Calculated properties

compound, case, method, remark, standard Gibbs free energy change at 25 °C [kJ/mol]
formation of trigonal-bipyramidal [InBr2(H2O)3]⁺(aq) from octahedral [InBr2(H2O)4]⁺(aq) (both singlets), water in the balanced reaction taken as liquid, PBE0-D3(BJ)/SMD//B3LYP-D4 with no outer waters, not checked against measurements, 13.4
"aqueous conversion of [Hf(C8H4O4)(OH)2(H2O)3] (distorted pentagonal bipyramidal, singlet, ligand bound by 2 carboxyl O) to [Hf(C8H5O4)(OH)3(H2O)2] (octahedral, singlet, ligand bound by 1 carboxyl O, protonated at carboxyl O)", "balanced by liquid water; ligand, in any protonation state: phthalate", r2SCAN-D4/SMD//B3LYP-D4 with no outer waters, not checked against measurements, -1.7
"aqueous conversion of [Ru(C10H12N2O8)(H2O)]²⁻ (octahedral, singlet, ligand bound by 2 amine N and 3 carboxyl O) to [Ru(C10H12N2O8)]²⁻ (octahedral, singlet, ligand bound by 2 amine N and 4 carboxyl O)", "balanced by liquid water; ligand, in any protonation state: ethylenediaminetetraacetate", LC-ωPBE-D3(BJ)/SMD//B3LYP-D4 with no outer waters, not checked against measurements, -14.0
"the aqueous conversion of [Mg(C2O4)(OH)(H2O)3]⁻ (octahedral, singlet, ligand bound by 2 carboxyl O) to [Mg(C2O4)(OH)(H2O)2]⁻ (trigonal bipyramidal, singlet, ligand bound by 2 carboxyl O)", "balanced by liquid water; ligand, in any protonation state: oxalate", LC-ωPBE-D3(BJ)/SMD//B3LYP-D4 with no outer waters, not checked against measurements, -3.8
"the aqueous conversion of [Ce(C2H4NO2)2(OH)(H2O)3] (dodecahedral, doublet, ligand bound by 2 amine N and 2 carboxyl O) to [Ce(C2H4NO2)2(OH)(H2O)2] (pentagonal bipyramidal, doublet, ligand bound by 2 amine N and 2 carboxyl O)", "balanced by liquid water; ligand, in any protonation state: glycinate", PBE0-D3(BJ)/SMD//B3LYP-D4 with no outer waters, not checked against measurements, -8.3
"the aqueous conversion of [Ce(CHO2)(H2O)7]²⁺ (dodecahedral, doublet, ligand bound by 1 carboxyl O) to [Ce(CHO2)(H2O)7]²⁺ (square antiprismatic, doublet, ligand bound by 1 carboxyl O)", "ligand, in any protonation state: formate", ωB97M-V/SMD//B3LYP-D4 with 12 explicit outer waters and a learned potential's vibrations, not checked against measurements; unsure by about 10 kJ/mol, 9.0
"aqueous conversion of [La(NO3)(OH)(H2O)6]⁺ (distorted dodecahedral, singlet, ligand bound by 1 O) to [La(NO3)(OH)(H2O)4]⁺ (pentagonal bipyramidal, singlet, ligand bound by 2 O)", "balanced by liquid water; ligand, in any protonation state: nitrate", LC-ωPBE-D3(BJ)/SMD//B3LYP-D4 with no outer waters, not checked against measurements, -16.7
"aqueous conversion of [Ce(C5H8NO2)(H2O)7]²⁺ (tricapped trigonal prismatic, doublet, ligand bound by 1 amine N and 1 carboxyl O) to [Ce(C5H8NO2)(H2O)8]²⁺ (capped square antiprismatic, doublet, ligand bound by 1 carboxyl O)", "balanced by liquid water; ligand, in any protonation state: L-prolinate", LC-ωPBE-D3(BJ)/SMD//B3LYP-D4 with no outer waters, not checked against measurements, 15.8
"aqueous conversion of [Ge(C2H5NO2)(OH)(H2O)]⁺ (trigonal pyramidal, singlet, ligand bound by 1 carboxyl O, protonated at amine N) to [Ge(C2H4NO2)(H2O)2]⁺ (seesaw, singlet, ligand bound by 1 amine N and 1 carboxyl O)", "balanced by liquid water; ligand, in any protonation state: glycinate", ωB97M-V/SMD//B3LYP-D4 with no outer waters, not checked against measurements, 4.2
"aqueous conversion of [Ce(C10H13N2O8)(H2O)2] (distorted dodecahedral, doublet, ligand bound by 2 amine N and 4 carboxyl O, protonated at carboxyl O) to [Ce(C10H13N2O8)] (octahedral, doublet, ligand bound by 2 amine N and 4 carboxyl O, protonated at carboxyl O)", "balanced by liquid water; ligand, in any protonation state: ethylenediaminetetraacetate", ωB97M-V/SMD//B3LYP-D4 with no outer waters, not checked against measurements, 17.1
"aqueous conversion of [Ca(C3H2O4)(OH)(H2O)5]⁻ (capped octahedral, singlet, ligand bound by 1 carboxyl O) to [Ca(C3H2O4)(OH)(H2O)4]⁻ (octahedral, singlet, ligand bound by 1 carboxyl O)", "balanced by liquid water; ligand, in any protonation state: malonate", ωB97M-V/SMD//B3LYP-D4 with 12 explicit outer waters and a learned potential's vibrations, not checked against measurements; unsure by about 10 kJ/mol, 2.0
"aqueous conversion of [Hg(C2H3O2)(OH)(H2O)2] (distorted seesaw, singlet, ligand bound by 1 carboxyl O) to [Hg(C2H3O2)(OH)] (linear, singlet, ligand bound by 1 carboxyl O)", "balanced by liquid water; ligand, in any protonation state: acetate", r2SCAN-D4/SMD//B3LYP-D4 with no outer waters, not checked against measurements, -11.3
"the aqueous conversion of [Mn(C2O4)2(H2O)2]²⁻ (distorted octahedral, sextet, ligand bound by 4 carboxyl O) to [Mn(C2O4)2(H2O)3]²⁻ (octahedral, sextet, ligand bound by 3 carboxyl O)", "balanced by liquid water; ligand, in any protonation state: oxalate", r2SCAN-D4/SMD//B3LYP-D4 with no outer waters, not checked against measurements, 21.3